Ba4Cu2Sc2O9 (Fmmm) / r2SCAN+U / shear modulus 47 GPa / E-modulus 122 GPa